Computed values

Q: What does PBEsol+D3(BJ) give for InAlPAs (Pmm2, orthorhombic) (-1.5% biaxial strain in the (001) plane, other dimensions held)?
A: The reciprocal of the direction-averaged inverse hole effective mass is 0.188 m_0.